DFT results

Hf2Nb2C3N in Pmmm, No. 47 was studied in PBEsol, where its lowest Γ-point phonon frequency excluding acoustic modes (imaginary reported as negative) equals 133.8 cm^-1. ScSbNi2O6 in R3 was studied in r2SCAN (remark: not the ground state), where its ΔHf equals -2.00 eV per atom. Within WC, Lu2Se3 in P21/m (remark: doubtful: it includes the strain energy of another functional's geometry) is found to have an energy relative to the R-3c phase of 19.39 meV atom⁻¹. LaAs2O4I in P4/mmm was studied in MACE-MPA-0 (machine-learned potential), where its lowest Γ-point phonon frequency excluding acoustic modes (imaginary reported as negative) equals -259.2 cm^-1. Within r2SCAN, Ba2Zn2AsSbF2 in P4mm (-1.5% uniaxial strain along [100], other dimensions held) (remark: doubtful: differences from other cells or methods may come from unequal k-meshes, smearings or other settings; without LO-TO splitting) is found to have a highest phonon wavenumber at q = 0 (without LO–TO splitting) of 265 cm^-1. TaTi2C2N in P3m1, No. 156 was studied in SCAN, where its atomic volume equals 10.3 Å³/atom. Within EAM (force field), Pt3CuAl2 in P3m1 (+3.6% biaxial strain in the (0001) plane) (remark: doubtful: it relaxed to a cell whose proportions differ from the given one's by over 8%) is found to have an atomic volume of 15.0 Å³/atom. MgNbCu4 in F-43m, No. 216 was studied in PBEsol, where its free-carrier plasma energy averaged over all directions equals 3.296 eV, its ρ × λ (directional average) equals 13.22 10⁻¹⁶ Ω m², its Poisson's ratio (Hill) equals 0.307, its aggregate compressional wave velocity VP equals 5.518 km/s, its isotropic aggregate VS equals 2.910 km/s and its Debye temperature from elastic constants equals 407.0 K.